Simulation summary

r²SCAN predicts that the Σ11 (554)/(-1-18) ATGB (tilt axis [1-10]) in fcc-Cu (remark: not checked against measurements; may depend on the cell's size) has a work of separation of 2.83 J/m².